Computed values

Mg2Ir2Si (P4/mbm) | r²SCAN | DOS(EF): 0.44 per eV per atom
C28H20Cl8N4O10 (P-1) | r²SCAN+rVV10 | N 2p electron count per atom (filled states): 1.8 | N 2p-band center vs. VBM (occupied states): -8.31 eV | Cl 3p electron count per atom (filled states): 5.0 | Cl 3p-band center vs. VBM (occupied states): -3.60 eV